low-density non-crystalline InGaZnO4 (mass density 5.53 g/cm³), O atom (bonded to 1 In and 2 Ga; 2.81 Å from the defect) at interstitial H (charge -1; as a hydroxyl; nearest metals Ga at 2.2 Å, Zn at 2.4 Å, In at 2.7 Å, Ga at 2.8 Å and Zn at 2.9 Å); LAK on r²SCAN geometries (remark: such values missed their lab check; a learned potential made the glass; metals trap two of the electrons, and in HSE06 such forms are almost never as stable as charge +1; includes a lasting rearrangement of the glass); nuclear quadrupole coupling constant C_Q of ¹⁷O: 5.08 MHz
an O vacancy in a stack of amorphous SiO2 between TaN(001) electrodes with 4.0 more O per nm², 9.9 Å from the electrode's outer plane at interface 2, in the amorphous SiO2, at a site bonded to 2 Si, 8.0×10¹³ per cm²; r2SCAN meta-GGA (remark: one site in one model); equilibrium defect charge state at the electrode's Fermi level: 0.00 e; Bader electrons gained by the electrode from the defect: 0.03; shortest Si···Si distance across the vacancy site: 2.44 Å
α-cristobalite SiO2(101) with 4.9 Si-H per nm², etch step (*O)3SiH + HF(g) + NH3(g) → (*O)2SiHF + *OH + NH3(g) (HF breaking the Si-O back bond, with NH3 as the proton's relay), 1.63 nm² cell; r²SCAN+rVV10 (remark: this method missed its lab check on barriers; a better way to the gas may need less; a higher saddle may lie on the way; the saddle covers only a later part of the step); effective activation energy E_a,eff (largest rise from any state to any subsequent state, desorption included): 1.00 eV
Hf0.5Zr0.5O2 in the polar orthorhombic Pca2_1 structure with La replacing 3.12% and Y replacing 3.12% of the cations, charge-balanced by vacancies on 1.56% of the O sites, zero stress, one Hf15Zr15LaYO63 special quasirandom structure (SQS); r²SCAN+rVV10 (remark: not checked against measurements); unit-cell dimension a: 5.268 Å; b: 5.056 Å; cell length c: 5.096 Å
Ar + Cr system (two neutral atoms in free space), lowest electronic state found, head-on collision, vs. center-of-mass energy; scalar-relativistic Hartree-Fock (remark: not checked against measurements); minimum interatomic separation R_min in a collision at 1000 eV: 0.479 Å; minimum interatomic separation R_min in a collision at 3000 eV: 0.3179 Å
B solute diffusion in the bcc Mo lattice; DFT (PBEsol) (remark: the same calculation in r2SCAN missed its lab check); diffusion activation energy Q, including any defect formation: 1.24 eV
gaseous MoCl5(NHMe), name: pentachloro(methylamido)molybdenum; r²SCAN-D4//ωB97X-D3(BJ) (remark: not checked against measurements); first vertical ionization energy: 9.54 eV; vertical electron affinity: 3.61 eV; EA_ad: 3.97 eV; vertical detachment energy (VDE) of the anion: 4.00 eV
H interstitial in amorphous In-Ga-O (In:Ga = 1:1), site average; r2SCAN meta-GGA (remark: a learned potential made the glass; not checked against measurements; the RPA puts such levels lower in energy); (+1/-1) transition level below the conduction band minimum (only hydride configurations counted for charge -1): -1.10 eV
carbon in Fd-3m, #227, intrinsic-type stacking fault on the (111) plane, ε_zz = −3% (z ∥ plane normal), enthalpy at the corresponding fixed σ_zz, repeat distance 46 Å; HSE06 on r²SCAN geometries (remark: not checked against measurements; a shift away from the gap comes only from the repetition); calculated narrowing of the energy gap E_g: -0.045 eV; valence band edge shift with respect to the perfect crystal: -0.020 eV; E_CBM − E_CBM(perfect crystal): 0.025 eV
aqueous-phase Si–Si bond scission by water (aided by NH3) in the SiH2(SiH3)-SiH3 cluster model of Si, 3 added explicit waters, c(etchant) = 1 mol/L, along the associative path; ωB97M-V/SMD//B3LYP-D4 (remark: this method missed its lab check); largest free energy barrier at 25 °C measured from the reactants or any preceding minimum: 85.0 kJ mol⁻¹; log10 of the reaction rate per bond in 1/s from the Eyring equation at 25 °C with 1 M etchant: -2.1; log10 k_Eyring (second order, per bond, k in L mol⁻¹ s⁻¹, dilute limit, 25 °C): -2.1
hydrogenated amorphous silicon carbonitride (SiCN:H) with 39% H (modelled as Si36N22C28H54), reaction Si-N + H2S → Si-SH + H-N of one molecule with one Si-N bond, at one 1.71 Å bond picked for a low transition state, with the attacked Si bonded to 4 N, and the leaving N to 1 H and 2 Si at angles of 112° and 127° to the bond; PBE0-D3(BJ) on r²SCAN+rVV10 geometries (remark: the glass is a bond-switching model; the attacked bond doesn't fully break; a higher saddle may lie on the way; the product is barely a minimum); calculated transition-state band gap at Γ: 5.18 eV
the aqueous cleavage of the Si-O bond of Si(CH(CH3)2)(OH)2-OSiH3 (a cluster model of a low-k film or a silane's monolayer) by water, 3 further explicit waters, in pure water, associative path; ωB97M-V/SMD//B3LYP-D4 (remark: this method missed its lab check; the change with temperature is unreliable); largest free energy barrier at 80 °C measured from the reactants or any preceding minimum: 123.5 kJ mol⁻¹; base-10 logarithm of the per-bond Eyring rate (s⁻¹) in neat water at 80 °C: -5.4; largest free energy barrier at 160 °C measured from the reactants or any preceding minimum: 140.0 kJ mol⁻¹; base-10 logarithm of the per-bond Eyring rate (s⁻¹) in neat water at 160 °C: -3.9